| Compound | Case | Theory | Remark | ¹⁷O quadrupolar coupling constant C_Q [MHz] |
|---|---|---|---|---|
| amorphous InGaZnO4 with a low mass density of 5.53 g cm⁻³ | O atom (bonded to 2 In and 1 Ga; 1.96 Å from the defect) at interstitial H (charge -1; as a hydroxyl; nearest metals Zn at 2.6 Å, In at 2.8 Å, Ga at 2.9 Å, Ga at 2.9 Å and In at 3.1 Å) | LAK on r2SCAN geometries | such values missed their lab check; a learned potential made the glass; it may ionize in a larger cell; metals trap two of the electrons, and in HSE06 such forms are almost never as stable as charge +1 | 4.00 |